{"formula": "rhombohedral BiAlMg2O6", "sg": "R3", "case": "neutral missing Bi atom, 40-atom cell", "xc": "PBEsol+D3(BJ)", "calculated highest occupied to lowest unoccupied eigenvalue gap [eV]": 0.000}